{"compound": "GaN", "space_group": "P6₃mc, #186", "system": "wurtzite structure, in biaxial tension in (11-20), equal strains in the plane, free along its normal", "method": "DFT (r2SCAN)", "remark": "past the first instability in r2SCAN", "in-plane normal stress σ_[0001] at σ_max (+ for tension) [GPa]": 32.9, "in-plane normal stress component orthogonal to [0001] at the stress maximum (positive if tensile) [GPa]": 36.5, "shortest Ga–N bond length at peak stress among bonds present in the unstrained crystal [Å]": 1.99, "d_max(Ga–N) at peak stress over pairs that are neighbors at zero strain [Å]": 2.32}
{"compound": "NiSi", "space_group": "Pnma, #62", "system": "MnP-type structure, axes b < a < c, in uniaxial strain normal to (100), lateral lattice held", "method": "DFT (r2SCAN)", "in-plane normal stress σ_[010] at σ_max (+ for tension) [GPa]": 17.6, "in-plane normal stress component orthogonal to [010] at the stress maximum (positive if tensile) [GPa]": 12.5, "min. Ni-Ni distance at max. stress (neighbors defined at zero strain) [Å]": 2.7, "length of the longest original Ni–Ni bond at the stress maximum [Å]": 3.16, "shortest Ni–Si bond length at peak stress among bonds present in the unstrained crystal [Å]": 2.35, "d_max(Ni–Si) at peak stress over pairs that are neighbors at zero strain [Å]": 2.77}